When HfCl₄ adsorbed on the clean α-Al₂O₃(11̄02) surface (coverage 0.82 per nm², intact) is calculated with r2SCAN+rVV10 (remark: not checked against measurements), the Ead (negative values indicate attraction to the surface) is -3.63 eV.
We ran optB88-vdW//rev-vdW-DF2 on Hacac adsorbed on Al/Sc-terminated Al3Sc(111) (Hacac: acetylacetone (enol)) (remark: the same calculation in rev-vdW-DF2 missed its lab check) and found that its adsorption energy, with more negative values meaning stronger binding is -1.81 eV and its formation energy E_f with respect to gaseous CH₄, H₂O and H₂ is 3.41 eV.
We ran RPBE on H2O adsorbed on bare TaC(100) (coverage 0.78 per nm², intact) (remark: the same calculation in r2SCAN+rVV10 missed its lab check) and found that its Ead (negative values indicate attraction to the surface) is -0.33 eV.
We ran rev-vdW-DF2//r2SCAN+rVV10 on NF₃ on Si(100)-(2×1) with each dimer atom capped by a single H (coverage 0.85 per nm², intact) (remark: not checked against measurements; at best metastable, as a reacted form is lower in r2SCAN+rVV10) and found that its Ead (negative values indicate attraction to the surface) is -0.13 eV.
We ran vdW-DF2 on HfCp2Cl2 adsorbed on bare β-Mo2N(001) (coverage 0.69 per nm², intact) (remark: the same calculation in r2SCAN+rVV10 missed its lab check; the surface is metastable, as it has a lower form; at best metastable, as a reacted form is lower in r2SCAN+rVV10) and found that its Ead (negative values indicate attraction to the surface) is -0.92 eV.
When atomic O adsorbed on bare C54-TiSi2(001) (coverage 0.64 per nm²) is calculated with RPBE (remark: not checked against measurements; the thin slab distorts; the surface is metastable, as it has a lower form), the Ead (negative values indicate attraction to the surface) is -6.51 eV and the adsorption energy using one-half the total energy of free O₂ as the zero is -3.61 eV.
We ran ωB97M-V//r2SCAN+rVV10 on N₂ adsorbate on chlorinated P2_1/c HfO₂(1̄11), 2.3 terminal and 6.9 bridging Cl nm⁻² (coverage 0.76 per nm², intact) (remark: not checked against measurements) and found that its Ead (negative values indicate attraction to the surface) is -0.14 eV.
When N2 adsorbed on Rh(111) is calculated with rev-vdW-DF2 (remark: this method missed its lab check), the adsorption energy, with more negative values meaning stronger binding is -0.64 eV and the formation energy ΔEf with respect to gaseous NH₃ and H₂ is 1.05 eV.